Relaxed structures from a DFT study of Zr on Si's site at the 30° Shockley partial in Si (Fd-3m)

They can include metastable forms and reference structures, such as a clean host or a free molecule. Learned potentials proposed many of the starting structures, and made any amorphous part.

The defect in the dipole's cell (Si575Zr), relaxed in r2SCAN:
576
Lattice="20.5541 -18.8822 0.9265 19.5229 18.8822 -0.7957 0 0 15.3992" pbc="T T T"
Si 12.011 9.03 -0.316
Si 27.555 9.823 -0.265
Si 16.499 5.895 -0.151
Si 25.38 6.669 -0.176
Si 25.354 9.017 -0.185
Si 14.245 9.812 -0.201
Si 14.263 12.179 -0.18
Si 16.547 3.542 -0.086
Si 23.225 3.529 -0.073
Si 23.171 5.881 -0.126
Si 18.726 6.669 -0.123
Si 18.708 9.025 -0.138
Si 20.931 9.806 -0.134
Si 20.94 12.162 -0.105
Si 23.159 12.946 -0.132
Si 16.504 12.953 -0.115
Si 23.194 15.301 -0.065
Si 21.017 2.742 -0.047
Si 16.561 15.312 -0.042
Si 18.803 16.104 -0.017
Si 12.377 -0.41 0.139
Si 18.911 -0.393 0.08
Si 14.548 0.392 0.066
Si 21.117 0.388 0.06
Si 12.418 -2.777 0.264
Si 25.758 -2.746 0.253
Si 28.092 -6.659 0.404
Si 10.284 -6.035 0.434
Si 10.281 -3.727 0.435
Si 30.33 -3.443 0.444
Si 30.327 -5.834 0.504
Si 8.045 -6.728 0.555
Si 5.879 -2.779 0.67
Si 32.601 -2.716 0.829
Si 5.955 -0.4 0.848
Si 3.79 0.395 0.936
Si 39.552 -0.411 1.066
Si 37.361 0.396 1.119
Si 4.072 2.746 1.154
Si 6.336 3.526 1.243
Si 32.821 -0.375 1.282
Si 6.381 5.892 1.319
Si 33.114 3.608 1.433
Si 33.131 5.946 1.478
Si 8.631 6.647 1.518
Si 28.697 6.716 1.607
Si 28.677 9.053 1.627
Si 10.891 9.842 1.575
Si 9.186 -0.626 1.716
Si 10.951 2.694 1.681
Si 30.906 2.874 1.651
Si 13.139 5.88 1.682
Si 26.503 5.895 1.736
Si 15.363 9.032 1.739
Si 13.174 3.517 1.762
Si 26.547 3.542 1.787
Si 19.842 5.882 1.81
Si 15.369 6.671 1.76
Si 22.059 6.664 1.8
Si 22.036 9.016 1.788
Si 17.594 9.81 1.785
Si 24.251 9.797 1.751
Si 24.253 12.146 1.775
Si 17.609 12.169 1.813
Si 19.838 12.952 1.829
Si 28.83 -0.378 1.943
Si 24.478 0.391 1.938
Si 24.349 2.744 1.851
Si 17.676 2.754 1.859
Si 19.896 3.529 1.867
Si 19.888 15.309 1.901
Si 22.113 16.103 1.883
Si 15.594 -0.397 2.039
Si 22.272 -0.399 1.976
Si 11.245 0.368 2.037
Si 17.795 0.405 1.996
Si 17.964 -16.117 2.095
Si 20.191 -15.323 2.078
Si 20.241 -12.965 2.149
Si 20.175 -3.529 2.109
Si 15.72 -2.751 2.124
Si 22.394 -2.751 2.117
Si 15.819 -12.158 2.203
Si 22.471 -12.181 2.168
Si 15.815 -9.809 2.227
Si 22.486 -9.817 2.179
Si 18.033 -9.026 2.191
Si 24.723 -9.04 2.249
Si 18.014 -6.672 2.179
Si 24.711 -6.677 2.222
Si 13.565 -5.904 2.239
Si 20.231 -5.885 2.166
Si 13.523 -3.551 2.189
Si 26.903 -3.526 2.219
Si 11.372 -9.066 2.341
Si 26.943 -5.889 2.301
Si 9.168 -2.885 2.327
Si 29.127 -2.704 2.3
Si 30.891 0.615 2.261
Si 29.221 -9.852 2.396
Si 11.371 -6.728 2.369
Si 31.455 -6.657 2.463
Si 6.941 -5.959 2.5
Si 6.961 -3.621 2.546
Si 33.703 -5.904 2.661
Si 33.746 -3.54 2.736
Si 7.256 0.362 2.697
Si 36.014 -2.774 2.816
Si 2.718 -0.411 2.858
Si 0.526 0.393 2.911
Si 36.29 -0.42 3.037
Si 34.125 0.381 3.131
Si 7.479 2.703 3.151
Si 34.198 2.762 3.308
Si 32.023 6.715 3.422
Si 9.748 3.433 3.537
Si 29.79 3.716 3.542
Si 9.756 5.824 3.478
Si 29.784 6.024 3.543
Si 11.999 9.031 3.533
Si 11.99 6.65 3.579
Si 27.579 9.809 3.584
Si 14.317 2.738 3.728
Si 27.652 2.768 3.713
Si 16.495 5.886 3.7
Si 23.182 5.883 3.722
Si 18.721 6.666 3.727
Si 25.393 6.673 3.67
Si 18.708 9.023 3.712
Si 25.366 9.022 3.664
Si 14.235 9.816 3.651
Si 20.931 9.807 3.716
Si 14.255 12.185 3.675
Si 20.946 12.164 3.743
Si 23.168 12.949 3.716
Si 16.497 12.955 3.741
Si 27.697 0.402 3.839
Si 21.027 2.746 3.8
Si 16.542 3.529 3.767
Si 23.235 3.53 3.774
Si 16.548 15.314 3.818
Si 23.215 15.306 3.78
Si 18.788 16.104 3.84
Si 18.949 -0.372 3.908
Si 25.525 -0.397 3.912
Si 14.437 0.388 3.948
Si 21.16 0.394 3.897
Si 21.277 -16.123 3.993
Si 23.527 -15.35 4.008
Si 16.882 -15.317 4.044
Si 16.844 -3.534 4.048
Si 19.043 -2.718 4.007
Si 12.225 -0.428 4.046
Si 16.914 -12.96 4.109
Si 23.589 -13.001 4.077
Si 19.134 -12.176 4.082
Si 19.141 -9.82 4.112
Si 14.681 -9.027 4.146
Si 21.364 -9.028 4.081
Si 21.352 -6.669 4.099
Si 16.897 -5.888 4.101
Si 23.578 -5.894 4.13
Si 23.525 -3.537 4.065
Si 12.414 -2.774 4.122
Si 25.746 -2.745 4.106
Si 25.822 -12.19 4.162
Si 12.486 -9.836 4.235
Si 25.882 -9.82 4.171
Si 14.685 -6.678 4.151
Si 28.113 -9.039 4.29
Si 28.098 -6.659 4.251
Si 10.242 -5.916 4.291
Si 30.335 -5.839 4.349
Si 10.224 -3.555 4.299
Si 30.346 -3.451 4.287
Si 8.044 -6.728 4.407
Si 5.918 -2.795 4.513
Si 6.133 -0.433 4.636
Si 32.629 -2.736 4.657
Si 3.925 0.386 4.745
Si 30.935 0.612 4.716
Si 32.983 -0.408 5.026
Si 39.492 -0.41 4.957
Si 37.298 0.391 5.022
Si 4.086 2.749 5.002
Si 6.348 3.516 5.077
Si 6.39 5.885 5.16
Si 33.131 3.611 5.253
Si 33.137 5.949 5.323
Si 30.931 2.864 5.371
Si 8.635 6.646 5.364
Si 10.882 9.843 5.43
Si 10.922 2.68 5.545
Si 13.128 5.87 5.534
Si 28.696 6.721 5.506
Si 28.684 9.057 5.505
Si 13.158 3.502 5.616
Si 26.543 3.548 5.638
Si 26.499 5.9 5.593
Si 15.362 6.663 5.609
Si 22.062 6.663 5.646
Si 15.358 9.025 5.585
Si 22.037 9.015 5.636
Si 17.591 9.805 5.633
Si 24.252 9.796 5.599
Si 24.249 12.144 5.629
Si 28.988 -0.356 5.691
Si 24.345 2.748 5.709
Si 17.683 2.75 5.709
Si 19.9 3.529 5.714
Si 19.845 5.883 5.657
Si 17.612 12.164 5.659
Si 19.842 12.95 5.676
Si 19.895 15.307 5.744
Si 22.123 16.104 5.724
Si 15.63 -0.398 5.845
Si 17.825 0.399 5.823
Si 24.446 0.396 5.832
Si 20.181 -15.325 5.933
Si 22.598 -9.897 5.87
Si 20.158 -3.488 5.938
Si 22.249 -0.396 5.855
Si 17.951 -16.123 5.954
Si 20.232 -12.968 5.998
Si 15.823 -12.156 6.048
Si 22.481 -12.226 5.995
Si 17.987 -9.021 6.011
Si 18.005 -6.665 6.032
Si 20.205 -5.83 5.98
Si 13.532 -3.555 6.039
Si 15.728 -2.751 5.967
Si 22.393 -2.748 5.97
Si 11.088 0.348 5.987
Si 15.783 -9.804 6.054
Si 24.77 -9.032 6.079
Si 24.718 -6.667 6.068
Si 13.572 -5.908 6.083
Si 26.953 -5.877 6.147
Si 26.922 -3.507 6.064
Si 29.158 -2.689 6.134
Si 11.382 -9.068 6.173
Si 11.376 -6.732 6.17
Si 29.212 -9.853 6.251
Si 31.448 -6.656 6.318
Si 9.143 -2.875 6.305
Si 6.936 -5.961 6.354
Si 6.943 -3.625 6.424
Si 33.693 -5.898 6.521
Si 33.731 -3.53 6.603
Si 35.994 -2.767 6.677
Si 2.778 -0.409 6.657
Si 0.585 0.396 6.721
Si 7.091 0.392 6.651
Si 36.15 -0.403 6.934
Si 9.141 -0.623 6.96
Si 33.937 0.408 7.043
Si 7.449 2.722 7.022
Si 34.143 2.765 7.165
Si 9.748 5.83 7.332
Si 32.03 6.717 7.271
Si 9.733 3.441 7.393
Si 29.854 3.548 7.379
Si 29.832 5.908 7.386
Si 11.986 6.65 7.429
Si 11.998 9.03 7.382
Si 27.564 9.823 7.434
Si 16.5 5.891 7.548
Si 25.382 6.67 7.523
Si 25.361 9.018 7.514
Si 14.237 9.811 7.498
Si 14.26 12.178 7.519
Si 27.859 0.43 7.632
Si 14.331 2.738 7.574
Si 27.664 2.773 7.556
Si 16.549 3.536 7.614
Si 23.227 3.531 7.627
Si 23.173 5.883 7.574
Si 18.726 6.668 7.576
Si 18.708 9.024 7.561
Si 20.931 9.806 7.565
Si 20.94 12.162 7.594
Si 23.159 12.947 7.568
Si 16.502 12.953 7.584
Si 23.194 15.303 7.634
Si 25.647 -0.377 7.73
Si 21.019 2.742 7.652
Si 16.56 15.312 7.658
Si 18.802 16.104 7.683
Si 21.29 -16.117 7.839
Si 12.379 -0.411 7.839
Si 18.912 -0.39 7.781
Si 14.55 0.391 7.766
Si 21.118 0.389 7.76
Si 16.842 -15.347 7.899
Si 23.533 -15.33 7.863
Si 23.59 -12.97 7.939
Si 19.096 -12.231 7.936
Si 21.345 -6.418 7.932
Si 16.838 -3.532 7.903
Si 23.559 -3.502 7.915
Si 19.045 -2.742 7.878
Si 16.88 -13 7.962
Si 25.831 -12.198 8.007
Si 18.903 -9.907 7.964
Si 25.859 -9.83 8.035
Si 14.702 -9.032 8.013
Zr 21.357 -9.025 7.993
Si 14.677 -6.682 8.007
Si 16.887 -5.886 7.955
Si 23.618 -5.851 7.982
Si 12.421 -2.779 7.964
Si 25.779 -2.721 7.953
Si 12.49 -9.819 8.094
Si 28.094 -9.042 8.15
Si 28.09 -6.66 8.104
Si 10.287 -6.036 8.134
Si 10.284 -3.728 8.135
Si 30.329 -3.444 8.144
Si 30.325 -5.835 8.204
Si 8.047 -6.728 8.254
Si 5.878 -2.776 8.37
Si 32.599 -2.72 8.53
Si 5.953 -0.396 8.549
Si 3.788 0.404 8.641
Si 39.552 -0.411 8.766
Si 37.36 0.393 8.82
Si 4.067 2.757 8.865
Si 6.335 3.527 8.945
Si 32.818 -0.381 8.985
Si 6.382 5.891 9.022
Si 33.112 3.606 9.133
Si 33.13 5.945 9.18
Si 8.63 6.648 9.22
Si 28.7 6.717 9.308
Si 28.684 9.054 9.33
Si 10.883 9.842 9.279
Si 9.186 -0.626 9.415
Si 10.95 2.694 9.38
Si 30.905 2.874 9.352
Si 13.137 5.88 9.38
Si 26.505 5.897 9.437
Si 15.36 9.032 9.436
Si 24.253 9.797 9.449
Si 13.173 3.517 9.461
Si 26.549 3.544 9.487
Si 19.843 5.882 9.51
Si 15.368 6.67 9.458
Si 22.06 6.663 9.5
Si 22.038 9.016 9.486
Si 17.591 9.81 9.483
Si 24.254 12.146 9.474
Si 17.608 12.169 9.512
Si 19.837 12.952 9.528
Si 28.831 -0.375 9.643
Si 24.48 0.394 9.638
Si 17.678 2.749 9.562
Si 24.35 2.747 9.552
Si 19.897 3.528 9.567
Si 19.887 15.309 9.6
Si 22.113 16.103 9.583
Si 15.595 -0.397 9.741
Si 22.274 -0.396 9.676
Si 11.245 0.367 9.736
Si 17.799 0.398 9.703
Si 17.962 -16.12 9.795
Si 20.19 -15.323 9.779
Si 20.164 -3.499 9.833
Si 15.723 -2.751 9.827
Si 22.396 -2.749 9.819
Si 20.238 -12.965 9.854
Si 15.817 -12.16 9.905
Si 22.487 -12.224 9.889
Si 17.984 -9.025 9.922
Si 18.008 -6.669 9.876
Si 24.717 -6.674 9.929
Si 13.567 -5.905 9.942
Si 20.214 -5.844 9.894
Si 13.525 -3.552 9.891
Si 26.909 -3.521 9.921
Si 15.78 -9.808 9.952
Si 11.382 -9.066 10.048
Si 24.797 -9.038 9.982
Si 26.948 -5.886 10.004
Si 9.17 -2.886 10.026
Si 29.132 -2.701 10.001
Si 30.891 0.615 9.964
Si 22.633 -9.896 10.093
Si 29.211 -9.852 10.106
Si 11.373 -6.728 10.07
Si 31.453 -6.658 10.163
Si 6.942 -5.959 10.198
Si 6.962 -3.621 10.244
Si 33.702 -5.905 10.362
Si 33.746 -3.541 10.438
Si 7.257 0.362 10.397
Si 36.013 -2.775 10.517
Si 2.718 -0.41 10.56
Si 0.526 0.394 10.612
Si 36.29 -0.42 10.739
Si 34.125 0.381 10.83
Si 7.479 2.703 10.852
Si 34.198 2.762 11.008
Si 32.023 6.715 11.125
Si 9.749 3.433 11.236
Si 29.79 3.716 11.244
Si 9.756 5.824 11.178
Si 29.784 6.024 11.244
Si 11.999 9.031 11.234
Si 11.991 6.65 11.278
Si 14.236 9.816 11.35
Si 27.579 9.808 11.283
Si 14.317 2.738 11.427
Si 27.652 2.768 11.414
Si 16.495 5.886 11.399
Si 23.182 5.883 11.422
Si 18.721 6.666 11.426
Si 25.392 6.673 11.37
Si 18.708 9.023 11.409
Si 25.366 9.022 11.363
Si 20.931 9.806 11.413
Si 14.255 12.184 11.375
Si 20.945 12.163 11.441
Si 23.168 12.948 11.415
Si 16.497 12.954 11.44
Si 27.697 0.401 11.539
Si 21.027 2.745 11.501
Si 16.542 3.53 11.466
Si 23.235 3.529 11.475
Si 16.548 15.314 11.517
Si 23.216 15.304 11.478
Si 18.788 16.104 11.539
Si 18.95 -0.375 11.625
Si 25.524 -0.398 11.612
Si 14.437 0.388 11.648
Si 21.16 0.393 11.599
Si 21.277 -16.122 11.698
Si 16.882 -15.317 11.744
Si 23.528 -15.35 11.735
Si 19.045 -2.723 11.741
Si 12.225 -0.429 11.746
Si 16.914 -12.96 11.81
Si 23.589 -13 11.812
Si 19.135 -12.176 11.787
Si 19.144 -9.821 11.813
Si 21.354 -6.672 11.801
Si 16.898 -5.889 11.804
Si 23.579 -5.895 11.834
Si 16.845 -3.535 11.753
Si 23.526 -3.538 11.766
Si 12.414 -2.774 11.822
Si 25.747 -2.745 11.806
Si 25.825 -12.191 11.865
Si 25.898 -9.82 11.913
Si 14.682 -9.028 11.879
Si 21.369 -9.032 11.857
Si 14.687 -6.678 11.857
Si 12.486 -9.836 11.953
Si 28.123 -9.039 12.02
Si 28.102 -6.659 11.956
Si 10.243 -5.916 11.992
Si 10.224 -3.555 11.998
Si 30.349 -3.45 11.989
Si 8.044 -6.728 12.106
Si 30.338 -5.838 12.051
Si 5.919 -2.798 12.212
Si 6.136 -0.438 12.336
Si 32.632 -2.733 12.36
Si 3.928 0.378 12.449
Si 30.936 0.611 12.419
Si 32.987 -0.403 12.729
Si 39.492 -0.41 12.657
Si 37.3 0.395 12.722
Si 4.092 2.737 12.713
Si 6.351 3.515 12.78
Si 6.391 5.884 12.864
Si 33.133 3.612 12.954
Si 33.138 5.949 13.024
Si 30.932 2.864 13.073
Si 8.637 6.644 13.067
Si 10.893 9.844 13.137
Si 10.923 2.68 13.244
Si 13.129 5.87 13.233
Si 28.693 6.72 13.207
Si 28.676 9.056 13.208
Si 13.158 3.502 13.315
Si 26.541 3.545 13.338
Si 26.497 5.897 13.294
Si 15.362 6.664 13.307
Si 22.061 6.663 13.345
Si 15.361 9.026 13.283
Si 22.035 9.015 13.334
Si 17.593 9.805 13.331
Si 24.25 9.795 13.298
Si 24.249 12.143 13.328
Si 28.987 -0.358 13.392
Si 24.344 2.745 13.41
Si 17.681 2.755 13.41
Si 19.899 3.53 13.414
Si 19.845 5.883 13.357
Si 17.612 12.164 13.359
Si 19.842 12.949 13.375
Si 19.894 15.306 13.443
Si 22.122 16.099 13.423
Si 15.63 -0.397 13.546
Si 17.822 0.405 13.528
Si 24.443 0.391 13.533
Si 20.183 -15.321 13.635
Si 22.246 -0.4 13.555
Si 17.954 -16.118 13.655
Si 20.237 -12.963 13.704
Si 15.824 -12.155 13.749
Si 22.467 -12.177 13.719
Si 18.036 -9.026 13.741
Si 18.013 -6.672 13.73
Si 20.23 -5.887 13.719
Si 13.53 -3.554 13.741
Si 20.173 -3.531 13.665
Si 15.727 -2.752 13.67
Si 22.39 -2.753 13.671
Si 11.088 0.348 13.685
Si 15.817 -9.806 13.778
Si 22.487 -9.814 13.769
Si 24.726 -9.034 13.799
Si 24.719 -6.67 13.774
Si 13.572 -5.907 13.785
Si 26.953 -5.878 13.848
Si 26.92 -3.511 13.765
Si 29.156 -2.69 13.835
Si 11.372 -9.068 13.879
Si 11.375 -6.732 13.872
Si 29.227 -9.855 13.965
Si 31.452 -6.655 14.019
Si 9.142 -2.875 14.004
Si 6.935 -5.963 14.053
Si 6.944 -3.627 14.123
Si 33.696 -5.896 14.221
Si 33.733 -3.528 14.304
Si 35.995 -2.765 14.377
Si 2.777 -0.417 14.356
Si 0.587 0.394 14.421
Si 7.092 0.39 14.351
Si 36.154 -0.401 14.634
Si 9.142 -0.624 14.66
Si 33.946 0.42 14.743
Si 7.454 2.72 14.723
Si 34.159 2.782 14.865
Si 9.751 5.828 15.033
Si 32.028 6.716 14.971
Si 9.736 3.44 15.093
Si 29.85 3.544 15.078
Si 29.829 5.905 15.086
Si 11.989 6.65 15.129
Si 27.849 0.418 15.332
Si 14.33 2.739 15.273
Si 27.66 2.764 15.256
Si 25.636 -0.396 15.43
Si 21.291 -16.119 15.538
Si 16.862 -15.318 15.599
Si 23.532 -15.329 15.562
Si 23.583 -12.967 15.639
Si 19.131 -12.175 15.636
Si 21.354 -6.673 15.65
Si 16.838 -3.536 15.602
Si 23.532 -3.535 15.613
Si 19.046 -2.746 15.576
Si 16.908 -12.96 15.662
Si 25.826 -12.194 15.707
Si 19.143 -9.817 15.663
Si 25.85 -9.824 15.734
Si 14.703 -9.033 15.713
Si 21.368 -9.031 15.671
Si 14.68 -6.683 15.706
Si 16.892 -5.891 15.655
Si 23.582 -5.893 15.68
Si 12.488 -9.82 15.793
Si 28.091 -9.041 15.85
